Q: What does PET-OMat-S (machine-learned potential) give for La3NPBi in P21/m?
A: The volume is 31 Å³/atom.